Q: What does r2SCAN ΔSCF on HSE06 geometries give for an O atom (bonded to 1 O at 1.48 Å and 3 Hf at 2.18 to 2.66 Å; 5.3 Å from the defect's centre; 4.0 Å into the amorphous HfO2 from the interface) at an O vacancy with added 2 F (charge +2; 0.9 Å into the amorphous HfO2 from the interface) in a stack of amorphous HfO2 on amorphous InGaZnO4 (remark: atoms' shifts narrowly missed their lab check; one small model of the interface; includes a wider rearrangement of the stack; atoms move off their sites; a final state kept from drawing electrons into an empty level)?
A: The core-level O 1s binding-energy shift (relative to the same atom without the defect) is 2.90 eV.

Task: estimate the r2SCAN ΔSCF on HSE06 geometries result for an O atom (bonded to 2 Hf at 1.94 to 2.00 Å with an angle of 124°; 1.6 Å into the amorphous HfO2 from the interface) in a stack of HfO2 on (001) germanium (remark: atoms' shifts narrowly missed their lab check; one small model of the interface).
Answer: core-level O 1s binding-energy shift (relative to the mean line inside the amorphous HfO2) -0.31 eV

Task: estimate the PBEsol ΔSCF on HSE06 geometries result for an O atom (bonded to 1 H at 0.96 Å, 1 Ga at 1.95 Å and 1 Zn at 2.06 Å; bonded to the added H; 1.6 Å into the amorphous InGa3Zn2O8 from the interface) at an O vacancy with added 2 H (charge +2; 0.9 Å into the amorphous InGa3Zn2O8 from the interface) in a stack of amorphous InGa3Zn2O8 capped with amorphous Al2O3 (remark: atoms' shifts narrowly missed their lab check; one small model of the interface; includes a wider rearrangement of the stack).
Answer: core-level O 1s binding-energy shift (relative to the mean line inside the amorphous InGa3Zn2O8 without the defect) 1.40 eV, initial-state part of the O 1s shift (relative to the mean line inside the amorphous InGa3Zn2O8 without the defect) 0.61 eV and final-state (screening) part of the O 1s shift (relative to the mean line inside the amorphous InGa3Zn2O8 without the defect) 0.79 eV

Task: estimate the r2SCAN ΔSCF result for the C_O-Zr_Si associate in α-quartz silica (P3221, No. 154) (charge +2, atom: O with 1 C at 1.27 Å and 1 Si at 1.73 Å, 1.3 Å from the defect) (remark: such values missed their lab check).
Answer: core-level O 1s binding-energy shift (relative to the perfect crystal) 3.47 eV, initial-state part of the O 1s shift (relative to the perfect crystal) 4.23 eV and final-state (screening) part of the O 1s shift (relative to the perfect crystal) -0.76 eV

Q: What does r2SCAN ΔSCF give for an O atom (neighbours Ga at 1.83 Å (which has 4 O), Ga at 1.86 Å (3 O), In at 2.21 Å (6 O); 2.3 Å from the defect) at an O vacancy (charge 0; the missing O was bonded to 3 Ga; nearest metals Ga at 1.6 Å, Ga at 1.7 Å, Ga at 2.4 Å, Ga at 2.8 Å and Ga at 3.2 Å) in a-In–Ga–Zn–O with cation ratio In:Ga:Zn = 1:4:1 (remark: not checked against measurements; a learned potential made the glass)?
A: The core-level O 1s binding-energy shift (relative to its element's mean in the defect-free film) is 0.00 eV.

Q: What does PBEsol ΔSCF on r2SCAN geometries give for the Hf_Zr defect in m-zirconia (charge 0, atom: O with 2 Zr at 2.05 to 2.16 Å and 1 Hf at 2.06 Å, 2.1 Å from the defect) (remark: such values missed their lab check)?
A: The core-level O 1s binding-energy shift (relative to the same site in the perfect crystal) is 0.01 eV and the core-level O 1s binding-energy shift (relative to the mean over O's sites in the perfect crystal) is -0.21 eV.

Task: estimate the HSE06 ΔSCF result for an O atom (bonded to 2 Si at 1.61 to 1.63 Å with an angle of 140°; 1.9 Å from the defect's centre; 0.3 Å into the amorphous SiO2 from the interface) at an O vacancy with added H (charge +1; 1.3 Å into the Si from the interface) in a stack of SiO2 on Si(001) (model 2) (remark: atoms' shifts narrowly missed their lab check; one small model of the interface).
Answer: core-level O 1s binding-energy shift (relative to the mean line inside the amorphous SiO2 without the defect) -0.12 eV

Task: estimate the PBEsol ΔSCF on r2SCAN geometries result for an O atom (bonded to 1 Si at 1.66 Å and 2 Hf at 2.09 to 2.17 Å; bonded to the added Si; 3.9 Å into the amorphous HfO2 from the electrode's outer plane) at Si on Hf's site (3.1 Å into the amorphous HfO2 from the electrode's outer plane) in a stack of amorphous HfO2 layer between (001)-oriented TiN electrodes with an additional 5.2 oxygen atoms per square nanometre (remark: atoms' shifts narrowly missed their lab check; one small model of the interface; the stack has a lower, rebuilt form).
Answer: core-level O 1s binding-energy shift (relative to the same atom without the defect) 0.73 eV, initial-state part of the O 1s shift (relative to the same atom without the defect) 0.32 eV and final-state (screening) part of the O 1s shift (relative to the same atom without the defect) 0.41 eV

Q: What does HSE06 ΔSCF on r2SCAN geometries give for an O atom (neighbours Ga at 1.81 Å (which has 4 O), Zn at 1.92 Å (4 O), In at 2.17 Å (4 O); 3.32 Å from the defect) at an O vacancy (charge 0; the missing O was bonded to 2 In and 1 Ga; nearest metals In at 1.5 Å, Ga at 1.7 Å, In at 2.5 Å, Zn at 3.2 Å and In at 3.5 Å) in underdense amorphous InGaZnO4 of density 5.53 g/cm³ (remark: not checked against measurements; a learned potential made the glass)?
A: The core-level O 1s binding-energy shift (relative to its element's mean in the defect-free film) is 0.19 eV.

Q: What does LAK ΔSCF on r2SCAN geometries give for an O atom (neighbours Ga at 2.01 Å (which has 5 O), In at 2.20 Å (5 O), In at 2.20 Å (5 O), In at 2.27 Å (5 O)) in amorphous In-Ga-Zn oxide (In:Ga:Zn = 3:1:1) (defect-free, quenched sample 3) (remark: not checked against measurements; a learned potential made the glass)?
A: The core-level O 1s binding-energy shift (relative to its element's mean in the defect-free film) is -0.07 eV.

Task: estimate the r2SCAN ΔSCF result for an O atom (bonded to 3 Hf at 2.04 to 2.14 Å; 4.7 Å into the monoclinic HfO2(001) from the electrode's outer plane) in a stack of TaC(001)/m-HfO2(001)/TaC(001) stack (remark: atoms' shifts narrowly missed their lab check; one small model of the interface; the shift's zero is unsure by a few tenths of an eV).
Answer: core-level O 1s binding-energy shift (relative to the mean line 3 to 5.5 Å from the metal in the monoclinic HfO2(001)) -0.05 eV

Q: What does HSE06 ΔSCF on r2SCAN geometries give for S on O's site next to S on O's site in wurtzite ZnO (P63mc) (charge +2, atom: O with 4 Zn at 1.86 to 2.03 Å, 3.3 Å from the defect) (remark: such values missed their lab check)?
A: The core-level O 1s binding-energy shift (relative to the perfect crystal) is 0.98 eV.

Q: What does HSE06 ΔSCF on r2SCAN geometries give for an O atom (neighbours Ga at 1.81 Å (which has 4 O), In at 2.10 Å (6 O), In at 2.11 Å (6 O); 3.83 Å from the defect) at an O vacancy (charge +2; the missing O was bonded to 1 In and 2 Ga; nearest metals Ga at 1.8 Å, Ga at 2.2 Å, In at 2.7 Å, Ga at 3.5 Å and Ga at 3.5 Å) in amorphous ternary oxide containing indium and gallium in a mole ratio of 1 to 2 (remark: not checked against measurements; a learned potential made the glass; includes a lasting rearrangement of the glass; without the cell's charged background, about 0.2 eV higher per unit of positive charge)?
A: The core-level O 1s binding-energy shift (relative to its element's mean in the defect-free film) is -0.51 eV.

Q: What does HSE06 ΔSCF on r2SCAN+rVV10 geometries give for an O atom (in C7H6O; bonded to C, and to Si of the surface) of reacted benzaldehyde (inserted into a surface Si-Si bond) on Si(100)-(2×1), with one Cl on each dimer atom (coverage 0.85 per nm²) (remark: not checked against measurements; other products may be lower)?
A: The core-level O 1s binding-energy shift (relative to O bonded to C in gaseous benzaldehyde) is -0.11 eV.

Q: What does LAK ΔSCF on r2SCAN geometries give for an O atom (neighbours In at 2.13 Å (which has 5 O), In at 2.15 Å (6 O), In at 2.19 Å (5 O), Zn at 2.24 Å (4 O)) in a-In–Ga–Zn–O with cation ratio In:Ga:Zn = 10:1:1 (defect-free quenched configuration #2) (remark: not checked against measurements; a learned potential made the glass)?
A: The core-level O 1s binding-energy shift (relative to its element's mean in the defect-free film) is 0.19 eV.

Q: What does HSE06 ΔSCF on r2SCAN+rVV10 geometries give for an O atom (in ClMoO2; bonded to Mo; accepting an H bond from S; one of 2 alike) of the adsorbed product of the step S-H* + MoO2Cl2 → S-MoO2Cl* + HCl on zinc-blende ZnS(110), with one H2S for each top Zn, a third of them split into SH and H (coverage 0.82 per nm²) (remark: not checked against measurements; the surface is metastable, as it has a lower form; the product may have lower forms; less sure, as electrons probably drifted into a level that the hole pulls down)?
A: The core-level O 1s binding-energy shift (relative to O bonded to Mo in gaseous MoO2Cl2) is -2.84 eV.

Q: What does r2SCAN ΔSCF on HSE06 geometries give for an O atom (bonded to 2 Al at 1.85 to 2.04 Å and 1 Hf at 2.19 Å; 2.3 Å from the defect's centre; 1.2 Å into the amorphous Al2O3 from the interface) at an O vacancy (charge +2; 0.5 Å into the amorphous Al2O3 from the interface) in a stack of amorphous Al2O3 capped with amorphous HfO2 (remark: atoms' shifts narrowly missed their lab check; one small model of the interface; includes a wider rearrangement of the stack; the band offset between the layers probably has the wrong sign)?
A: The core-level O 1s binding-energy shift (relative to the mean line inside the amorphous HfO2 without the defect) is 1.83 eV.

Task: estimate the r2SCAN ΔSCF result for Cl on O's site in bixbyite In2O3 (Ia-3) (charge +1, atom: O with 4 In at 2.08 to 2.24 Å, 4.3 Å from the defect) (remark: such values missed their lab check).
Answer: core-level O 1s binding-energy shift (relative to the perfect crystal) 0.63 eV, initial-state part of the O 1s shift (relative to the perfect crystal) 0.57 eV and final-state (screening) part of the O 1s shift (relative to the perfect crystal) 0.06 eV

Q: What does r2SCAN ΔSCF on r2SCAN+rVV10 geometries give for an O atom (in CH3O3S; bonded to S, and to 2 La of the surface; accepting an H bond from O) of the adsorbed product of the step OH* + MeSO3H → O3SMe* + H2O on hydroxylated (0001) surface of hexagonal La2O3 with 10.0 OH groups per nm² (θ = 0.83 nm⁻²) (remark: its lab check passed, but had no case like this; one of several forms of this termination; the surface is metastable, as it has a lower form; the substrate's O line converged slowly; the product may have lower forms; a little less sure, as it converged slowly)?
A: The core-level O 1s binding-energy shift (relative to the substrate's own line) is 4.05 eV and the final-state (screening) part of the O 1s shift (relative to the substrate's own line) is 1.45 eV.

Q: What does LAK ΔSCF on r2SCAN geometries give for an O atom (neighbours Zn at 1.95 Å (which has 4 O), Zn at 1.96 Å (5 O), In at 2.13 Å (5 O); 2.34 Å from the defect) at interstitial H (charge -1; as H on metal; nearest metals Zn at 1.7 Å, Zn at 1.8 Å, Zn at 2.2 Å, Zn at 2.7 Å and Zn at 2.9 Å) in a-In–Ga–Zn–O with cation ratio In:Ga:Zn = 1:1:4 (remark: not checked against measurements; a learned potential made the glass; usually not the lowest form at this charge; without the cell's charged background, about 0.2 eV higher per unit of positive charge)?
A: The core-level O 1s binding-energy shift (relative to its element's mean in the defect-free film) is -0.97 eV.

Task: estimate the HSE06 ΔSCF on r2SCAN geometries result for an O atom (neighbours In at 2.06 Å (which has 3 O), In at 2.19 Å (6 O), In at 2.20 Å (6 O); 1.71 Å from the defect) at an O vacancy holding two H (charge 0; as two H on metals; the missing O was bonded to 4 In; nearest metals In at 2.3 Å, In at 2.6 Å, In at 2.6 Å, In at 2.8 Å and Zn at 3.0 Å) in amorphous ternary oxide containing indium and zinc in a mole ratio of 1 to 2 (remark: not checked against measurements; a learned potential made the glass).
Answer: core-level O 1s binding-energy shift (relative to its element's mean in the defect-free film) -0.50 eV

Task: estimate the PBEsol ΔSCF on HSE06 geometries result for an O atom (bonded to 4 Zr at 2.18 to 2.27 Å; 2.0 Å into the amorphous ZrO2 from the interface) in a stack of amorphous ZrO2 on amorphous SiO2 (remark: atoms' shifts narrowly missed their lab check; one small model of the interface).
Answer: core-level O 1s binding-energy shift (relative to the mean line inside the amorphous ZrO2) 0.46 eV, initial-state part of the O 1s shift (relative to the mean line inside the amorphous ZrO2) 0.42 eV and final-state (screening) part of the O 1s shift (relative to the mean line inside the amorphous ZrO2) 0.04 eV

Task: estimate the HSE06 ΔSCF on r2SCAN geometries result for Cu on Al's site in α-Al2O3 (R-3c) (charge -2, atom: O with 3 Al at 1.78 to 1.87 Å and 1 Cu at 1.93 Å, 1.9 Å from the defect) (remark: such values missed their lab check).
Answer: core-level O 1s binding-energy shift (relative to the perfect crystal) -1.39 eV

Task: estimate the HSE06 ΔSCF on r2SCAN geometries result for an O atom (neighbours Ga at 1.86 Å (which has 4 O), In at 2.08 Å (5 O), In at 2.15 Å (6 O); 2.49 Å from the defect) at interstitial H (charge -1; as H on metal; nearest metals In at 1.8 Å, Ga at 2.0 Å, Ga at 2.6 Å, Zn at 2.8 Å and In at 3.4 Å) in a-In–Ga–Zn–O with cation ratio In:Ga:Zn = 5:1:3 (remark: not checked against measurements; a learned potential made the glass; usually not the lowest form at this charge; without the cell's charged background, about 0.2 eV higher per unit of positive charge).
Answer: core-level O 1s binding-energy shift (relative to its element's mean in the defect-free film) -0.40 eV

Q: What does HSE06 ΔSCF give for an O atom (bonded to 1 Si at 1.61 Å, 1 Zn at 1.96 Å and 1 In at 2.31 Å; 0.1 Å into the amorphous SiO2 from the interface) in a stack of a-SiO2/a-InGaZnO4 stack (model 2) (remark: atoms' shifts narrowly missed their lab check; one small model of the interface; includes this model's interface dipole)?
A: The core-level O 1s binding-energy shift (relative to the mean line inside the amorphous InGaZnO4) is 0.34 eV.

Q: What does PBEsol ΔSCF on HSE06+D3(BJ) geometries give for an O atom (bonded to 3 Al at 1.84 to 1.88 Å; 6.1 Å into the amorphous Al2O3 from the interface) in a stack of SnO(001) capped with amorphous Al2O3 (remark: atoms' shifts narrowly missed their lab check; one small model of the interface; includes this model's interface dipole)?
A: The core-level O 1s binding-energy shift (relative to the mean line inside the SnO) is 1.02 eV, the initial-state part of the O 1s shift (relative to the mean line inside the SnO) is -0.74 eV and the final-state (screening) part of the O 1s shift (relative to the mean line inside the SnO) is 1.76 eV.

Task: estimate the r2SCAN ΔSCF result for an O atom (neighbours In at 2.14 Å (which has 6 O), In at 2.16 Å (6 O), In at 2.17 Å (6 O); 3.02 Å from the defect) at interstitial H (charge -1; as H on metal; nearest metals Zn at 1.7 Å, In at 1.8 Å, In at 3.1 Å, Zn at 3.1 Å and In at 3.3 Å) in amorphous ternary oxide containing indium and zinc in a mole ratio of 1 to 1 (remark: not checked against measurements; a learned potential made the glass; usually not the lowest form at this charge; includes a lasting rearrangement of the glass; without the cell's charged background, about 0.2 eV higher per unit of positive charge).
Answer: core-level O 1s binding-energy shift (relative to its element's mean in the defect-free film) -0.83 eV

Task: estimate the HSE06 ΔSCF result for an O atom (bonded to 1 Ga at 1.83 Å, 1 Zn at 2.04 Å and 1 In at 2.09 Å; 4.9 Å into the amorphous InGaZnO4 from the interface) in a stack of amorphous InGaZnO4 capped with amorphous Al2O3 (remark: atoms' shifts narrowly missed their lab check; one small model of the interface).
Answer: core-level O 1s binding-energy shift (relative to the mean line inside the amorphous InGaZnO4) -0.45 eV

Q: What does r2SCAN ΔSCF give for an O atom (bonded to 2 Si at 1.70 Å and 1 Ta at 2.72 Å; 2.6 Å into the amorphous SiO2 from the electrode's outer plane) in a stack of amorphous SiO2 layer between (001)-oriented TaN electrodes with an additional 4.0 oxygen atoms per square nanometre (remark: atoms' shifts narrowly missed their lab check; one small model of the interface; the shift's zero is unsure by a few tenths of an eV)?
A: The core-level O 1s binding-energy shift (relative to the mean line 3 to 5.5 Å from the metal in the amorphous SiO2) is 0.29 eV.

Q: What does RPBE ΔSCF on r2SCAN+rVV10 geometries give for an O atom (in CO; bonded to C, and to Mo of the surface) of reacted CO2 (split into O (on Mo) and CO (on Mo)) on clean Mo(110) surface (θ = 0.89 nm⁻²) (remark: not checked against measurements; other products may be lower)?
A: The core-level O 1s binding-energy shift (relative to O bonded to C in gaseous CO2, after adding the adsorbate-free surface's work function) is -5.78 eV.

Q: What does HSE06 ΔSCF on r2SCAN+rVV10 geometries give for an O atom (in ClMoO2; bonded to Mo, and to Ga of the surface) of the adsorbed product of the step MoO2Cl2 → MoO2Cl* + Cl* on bare (010)-oriented β-Ga2O3 surface (θ = 0.73 nm⁻²) (remark: not checked against measurements; the surface is metastable, as it has a lower form; the product may have lower forms)?
A: The core-level O 1s binding-energy shift (relative to O bonded to Mo in gaseous MoO2Cl2) is -1.42 eV.

Q: What does LAK ΔSCF on r2SCAN geometries give for an O atom (neighbours Ga at 1.86 Å (which has 3 O), Ga at 1.94 Å (5 O), In at 2.07 Å (7 O); 3.32 Å from the defect) at an O vacancy (charge 0; the missing O was bonded to 1 In and 2 Ga; nearest metals Ga at 1.6 Å, In at 1.6 Å, Ga at 2.7 Å, Ga at 3.0 Å and In at 3.2 Å) in amorphous ternary oxide containing indium and gallium in a mole ratio of 1 to 1 (remark: not checked against measurements; a learned potential made the glass)?
A: The core-level O 1s binding-energy shift (relative to its element's mean in the defect-free film) is -0.93 eV.